Simulation summary

| crystal | case | functional | calculated energy band gap [eV] | measured |
|---|---|---|---|---|
| zinc-blende GaAs | 1.5 GPa | GW (G0W0@LDA) | 1.15 | GaAs (sphalerite, F-43m) at ambient pressure: band gap = 1.43 eV (at Γ) |